Simulation summary

amorphous In-Zn-O with In:Zn = 1:1, O atom (neighbours Zn at 1.92 Å (which has 4 O), In at 2.08 Å (5 O), In at 2.10 Å (6 O), Zn at 2.41 Å (5 O)), defect-free, quenched sample 6, rearranged to a lower form, 1 eV broadening, energy scale calibrated to ZnO's measured peak; r²SCAN with half a core hole (remark: such values missed their lab check; a learned potential made the glass); O K-edge absorption onset at a cross section of 0.25 Mb 531.47 eV; O K-edge XAS centroid (528–548 eV) 538.62 eV; position of the 1st of 3 absorption peaks at the O K edge 534.6 eV; energy position of oxygen K-edge XANES peak 2 of 3 540.9 eV; E_peak (O K-edge absorption, peak 3 of 3) 546.2 eV
amorphous In-Ga-Zn oxide (In:Ga:Zn = 3:2:1), O atom (neighbours Ga at 1.86 Å (which has 4 O), In at 2.11 Å (5 O), In at 2.20 Å (6 O)), defect-free, quenched sample 5, 1 eV broadening, energy scale calibrated to ZnO's measured peak; r²SCAN with a full core hole (remark: such values missed their lab check; a learned potential made the glass); O K-edge absorption onset at a cross section of 0.25 Mb 531.82 eV; O K-edge XAS centroid (528–548 eV) 538.24 eV; position of the 1st of 4 absorption peaks at the O K edge 533.8 eV; energy position of oxygen K-edge XANES peak 2 of 4 536.6 eV; E_peak (O K-edge absorption, peak 3 of 4) 541.9 eV; oxygen K-edge absorption peak energy (4th of 4 peaks) 544.2 eV
amorphous phase of In-Ga-Zn-O with 1:3:6 cation stoichiometry, O atom (neighbours Zn at 1.92 Å (which has 3 O), Zn at 1.96 Å (4 O), Zn at 2.03 Å (3 O), In at 2.35 Å (5 O); 2.66 Å from the defect) at an O vacancy (charge 0; the missing O was bonded to 1 Ga and 3 Zn; nearest metals Zn at 1.4 Å, Ga at 1.6 Å, Zn at 2.4 Å, Zn at 2.6 Å and Zn at 3.3 Å), 1 eV broadening, energy scale calibrated to ZnO's measured peak; r²SCAN with half a core hole (remark: such values missed their lab check; a learned potential made the glass; includes a lasting rearrangement of the glass); O K-edge absorption onset at a cross section of 0.25 Mb 531.44 eV; O K-edge XAS centroid (528–548 eV) 538.59 eV; position of the 1st of 3 absorption peaks at the O K edge 534.4 eV; energy position of oxygen K-edge XANES peak 2 of 3 538.1 eV; E_peak (O K-edge absorption, peak 3 of 3) 544.0 eV
amorphous InGaZnO4 of low density (4.75 g/cm³), O atom (neighbours Ga at 1.94 Å (which has 4 O), Zn at 2.00 Å (4 O), In at 2.17 Å (5 O), In at 2.25 Å (5 O); 1.8 Å from the defect) at an O vacancy (charge +2; the missing O was bonded to 2 In and 1 Ga; nearest metals Ga at 1.7 Å, In at 2.5 Å, In at 2.7 Å, Zn at 3.1 Å and In at 3.4 Å), 1 eV broadening, energy scale calibrated to ZnO's measured peak; LAK with a full core hole on r²SCAN geometries (remark: such values missed their lab check; a learned potential made the glass); O K-edge absorption onset at a cross section of 0.25 Mb 531.95 eV; O K-edge XAS centroid (528–548 eV) 538.54 eV; position of the 1st of 3 absorption peaks at the O K edge 534.1 eV; energy position of oxygen K-edge XANES peak 2 of 3 537.7 eV; E_peak (O K-edge absorption, peak 3 of 3) 546.5 eV
amorphous Ga-Zn-O with Ga:Zn = 5:1, O atom (neighbours Ga at 1.85 Å (which has 4 O), Ga at 1.90 Å (4 O), Ga at 1.94 Å (3 O); 2.88 Å from the defect) at an O vacancy (charge 0; the missing O was bonded to 2 Ga and 1 Zn; nearest metals Ga at 1.6 Å, Ga at 1.7 Å, Zn at 2.6 Å, Ga at 3.0 Å and Ga at 3.3 Å), 1 eV broadening, energy scale calibrated to ZnO's measured peak; r²SCAN with half a core hole (remark: such values missed their lab check; a learned potential made the glass); O K-edge absorption onset at a cross section of 0.25 Mb 533.38 eV; O K-edge XAS centroid (528–548 eV) 539.02 eV; O K-edge XAS peak position (only peak) 536.0 eV
amorphous In-Ga-O with In:Ga = 2:1, O atom (neighbours Ga at 1.95 Å (which has 6 O), Ga at 1.96 Å (5 O), In at 2.14 Å (6 O), Ga at 2.27 Å (5 O)), defect-free, quenched sample 2, 1 eV broadening, energy scale calibrated to ZnO's measured peak; LAK with a full core hole on r²SCAN geometries (remark: such values missed their lab check; a learned potential made the glass); O K-edge absorption onset at a cross section of 0.25 Mb 531.90 eV; O K-edge XAS centroid (528–548 eV) 538.93 eV; position of the 1st of 2 absorption peaks at the O K edge 534.8 eV; energy position of oxygen K-edge XANES peak 2 of 2 540.7 eV
amorphous phase of In-Ga-Zn-O with 3:1:1 cation stoichiometry, O atom (neighbours In at 2.09 Å (which has 6 O), In at 2.12 Å (6 O), In at 2.15 Å (6 O)), defect-free, quenched sample 5, 1 eV broadening, energy scale calibrated to ZnO's measured peak; r²SCAN with half a core hole (remark: such values missed their lab check; a learned potential made the glass); O K-edge absorption onset at a cross section of 0.25 Mb 531.23 eV; O K-edge XAS centroid (528–548 eV) 538.43 eV; position of the 1st of 2 absorption peaks at the O K edge 533.1 eV; energy position of oxygen K-edge XANES peak 2 of 2 538.7 eV
amorphous phase of In-Ga-Zn-O with 1:4:1 cation stoichiometry, mean spectrum of 8 random O atoms, defect-free, quenched sample 7, 1 eV broadening, energy scale calibrated to ZnO's measured peak; LAK with a full core hole on r²SCAN geometries (remark: such values missed their lab check; a learned potential made the glass); O K-edge absorption onset at a cross section of 0.25 Mb 532.23 eV; O K-edge XAS centroid (528–548 eV) 538.69 eV; O K-edge XAS peak position (only peak) 534.9 eV
amorphous In-Zn-O with In:Zn = 5:1, O atom (of a hydroxyl; neighbours Zn at 1.96 Å (which has 4 O), In at 2.21 Å (6 O), In at 2.39 Å (6 O); H at 1.009 Å; 1.01 Å from the defect) at interstitial H (charge +1; as a hydroxyl; nearest metals Zn at 2.4 Å, In at 2.6 Å, In at 2.7 Å, In at 2.8 Å and Zn at 2.8 Å), 1 eV broadening, energy scale calibrated to ZnO's measured peak; r²SCAN with half a core hole (remark: such values missed their lab check; a learned potential made the glass); O K-edge absorption onset at a cross section of 0.25 Mb 533.24 eV; O K-edge XAS centroid (528–548 eV) 539.93 eV; position of the 1st of 3 absorption peaks at the O K edge 535.0 eV; energy position of oxygen K-edge XANES peak 2 of 3 540.5 eV; E_peak (O K-edge absorption, peak 3 of 3) 542.4 eV
amorphous In-Ga-O with In:Ga = 3:1, O atom (neighbours Ga at 1.85 Å (which has 5 O), In at 2.05 Å (5 O), In at 2.12 Å (5 O); 2.39 Å from the defect) at an O vacancy (charge +2; the missing O was bonded to 3 In and 1 Ga; nearest metals In at 2.2 Å, Ga at 2.2 Å, In at 2.3 Å, In at 2.5 Å and In at 3.3 Å), 1 eV broadening, energy scale calibrated to ZnO's measured peak; r²SCAN with half a core hole (remark: such values missed their lab check; a learned potential made the glass; the structure isn't a minimum in HSE06); O K-edge absorption onset at a cross section of 0.25 Mb 531.53 eV; O K-edge XAS centroid (528–548 eV) 539.25 eV; position of the 1st of 4 absorption peaks at the O K edge 533.8 eV; energy position of oxygen K-edge XANES peak 2 of 4 536.9 eV; E_peak (O K-edge absorption, peak 3 of 4) 538.4 eV; oxygen K-edge absorption peak energy (4th of 4 peaks) 544.5 eV
amorphous phase of In-Ga-Zn-O with 4:1:1 cation stoichiometry, O atom (neighbours Ga at 1.94 Å (which has 5 O), In at 2.11 Å (5 O), In at 2.13 Å (5 O)), defect-free, quenched sample 5, 1 eV broadening, energy scale calibrated to ZnO's measured peak; r²SCAN with a full core hole (remark: such values missed their lab check; a learned potential made the glass); O K-edge absorption onset at a cross section of 0.25 Mb 531.03 eV; O K-edge XAS centroid (528–548 eV) 538.51 eV; position of the 1st of 5 absorption peaks at the O K edge 532.0 eV; energy position of oxygen K-edge XANES peak 2 of 5 533.9 eV; E_peak (O K-edge absorption, peak 3 of 5) 535.7 eV; oxygen K-edge absorption peak energy (4th of 5 peaks) 539.2 eV
amorphous phase of In-Ga-Zn-O with 2:1:3 cation stoichiometry, O atom (neighbours Zn at 2.01 Å (which has 4 O), In at 2.14 Å (5 O), In at 2.14 Å (5 O), In at 2.37 Å (5 O)), defect-free, quenched sample 2, 1 eV broadening, energy scale calibrated to ZnO's measured peak; r²SCAN with half a core hole (remark: such values missed their lab check; a learned potential made the glass); O K-edge absorption onset at a cross section of 0.25 Mb 531.49 eV; O K-edge XAS centroid (528–548 eV) 538.13 eV; position of the 1st of 2 absorption peaks at the O K edge 533.1 eV; energy position of oxygen K-edge XANES peak 2 of 2 538.6 eV
amorphous phase of In-Ga-Zn-O with 1:3:2 cation stoichiometry, O atom (neighbours Ga at 1.85 Å (which has 4 O), Ga at 1.89 Å (4 O), Ga at 1.98 Å (5 O), In at 2.49 Å (6 O); 2.43 Å from the defect) at an O vacancy (charge +2; the missing O was bonded to 1 In, 2 Ga and 1 Zn; nearest metals In at 2.0 Å, Ga at 2.3 Å, Zn at 2.4 Å, Ga at 2.4 Å and In at 2.7 Å), 1 eV broadening, energy scale calibrated to ZnO's measured peak; LAK with a full core hole on r²SCAN geometries (remark: such values missed their lab check; a learned potential made the glass; includes a lasting rearrangement of the glass); O K-edge absorption onset at a cross section of 0.25 Mb 533.06 eV; O K-edge XAS centroid (528–548 eV) 539.06 eV; position of the 1st of 3 absorption peaks at the O K edge 534.8 eV; energy position of oxygen K-edge XANES peak 2 of 3 537.8 eV; E_peak (O K-edge absorption, peak 3 of 3) 542.6 eV
amorphous Ga-Zn-O with Ga:Zn = 1:1, O atom (neighbours Ga at 1.83 Å (which has 4 O), Ga at 1.92 Å (5 O), Zn at 1.93 Å (5 O)), defect-free, quenched sample 1, 1 eV broadening, energy scale calibrated to ZnO's measured peak; LAK with a full core hole on r²SCAN geometries (remark: such values missed their lab check; a learned potential made the glass); O K-edge absorption onset at a cross section of 0.25 Mb 532.30 eV; O K-edge XAS centroid (528–548 eV) 538.90 eV; position of the 1st of 3 absorption peaks at the O K edge 534.7 eV; energy position of oxygen K-edge XANES peak 2 of 3 539.5 eV; E_peak (O K-edge absorption, peak 3 of 3) 544.0 eV
amorphous In-Ga oxide (In:Ga = 1:2), O atom (neighbours Ga at 1.85 Å (which has 4 O), Ga at 1.92 Å (4 O), In at 2.11 Å (5 O); 2.26 Å from the defect) at an O vacancy (charge +2; the missing O was bonded to 1 In and 2 Ga; nearest metals Ga at 2.0 Å, Ga at 2.3 Å, In at 2.5 Å, Ga at 2.9 Å and Ga at 3.1 Å), 1 eV broadening, energy scale calibrated to ZnO's measured peak; LAK with a full core hole on r²SCAN geometries (remark: such values missed their lab check; a learned potential made the glass); O K-edge absorption onset at a cross section of 0.25 Mb 532.32 eV; O K-edge XAS centroid (528–548 eV) 538.44 eV; position of the 1st of 4 absorption peaks at the O K edge 533.7 eV; energy position of oxygen K-edge XANES peak 2 of 4 535.6 eV; E_peak (O K-edge absorption, peak 3 of 4) 538.4 eV; oxygen K-edge absorption peak energy (4th of 4 peaks) 545.7 eV
amorphous Ga-Zn-O with Ga:Zn = 2:1, O atom (neighbours Ga at 1.90 Å (which has 4 O), Ga at 1.91 Å (4 O), Ga at 1.93 Å (4 O); 2.78 Å from the defect) at an O vacancy (charge 0; the missing O was bonded to 2 Ga and 1 Zn; nearest metals Ga at 1.7 Å, Zn at 1.7 Å, Ga at 2.4 Å, Ga at 3.2 Å and Ga at 3.5 Å), 1 eV broadening, energy scale calibrated to ZnO's measured peak; r²SCAN with half a core hole (remark: such values missed their lab check; a learned potential made the glass); O K-edge absorption onset at a cross section of 0.25 Mb 532.82 eV; O K-edge XAS centroid (528–548 eV) 538.85 eV; position of the 1st of 2 absorption peaks at the O K edge 535.1 eV; energy position of oxygen K-edge XANES peak 2 of 2 537.2 eV